Calculated properties

- amorphous Al2O3 with 7.2 OH per nm², reaction C4H11O3Si* + H* → C4H10 + H2O3Si* at a full inhibitor layer of butyltrihydroxysilane (bound by Si(nBu)(OH)3 + OH* → SiC4H11O3* + H2O; 3.6 per nm²), 1.11 nm² cell: transition-state theory on optB88-vdW//r2SCAN+rVV10 (remark: r2SCAN+rVV10 missed its lab check on layers' densities and losses; a higher saddle may lie on the way; one patch of a glass that a learned potential made; the slab has a lower form) k_B T² d ln k_fwd/dT at 250 °C 1.85 eV, common logarithm of the forward-reaction rate coefficient in s⁻¹ at 250 °C -5.2, decadic logarithm of the reverse reaction rate constant, k in s⁻¹, at 250 °C -11.1
- amorphous HfO2 with 6.7 OH per nm², reaction C3H9OSi* + H* → C3H10OSi at a full inhibitor layer of methoxytrimethylsilane (bound by SiMe3(OMe) + H* → SiC3H9* + CH4O; 2.5 per nm²), 1.19 nm² cell: transition-state theory on rev-vdW-DF2//r2SCAN+rVV10 (remark: r2SCAN+rVV10 missed its lab check on layers' densities and losses; one patch of a glass that a learned potential made) k_B T² d ln k_fwd/dT at 250 °C 0.64 eV, common logarithm of the forward-reaction rate coefficient in s⁻¹ at 250 °C 6.3, E_a for desorption of the gaseous product (Arrhenius, 250 °C) 1.22 eV, log10 of the desorption rate constant of the gaseous product in s⁻¹ at 250 °C 6.7
- a-SiO2 with an OH site density of 4.1 sites/nm², reaction C5H13O2Si* + H* → C3H8 + C2H6O2Si* at a full inhibitor layer of trimethoxy(propyl)silane (bound by Si(nPr)(OMe)3 + H* → SiC5H13O2* + CH4O; 2.8 per nm²), simulation cell cross-section 1.45 nm²: transition-state theory on HSE06-D3(BJ)//r2SCAN+rVV10 (remark: r2SCAN+rVV10 missed its lab check on layers' densities and losses; a higher saddle may lie on the way; one patch of a glass that a learned potential made; the slab has a lower form) k_B T² d ln k_fwd/dT at 250 °C 2.56 eV, common logarithm of the forward-reaction rate coefficient in s⁻¹ at 250 °C -12.1, decadic logarithm of the reverse reaction rate constant, k in s⁻¹, at 250 °C -21.4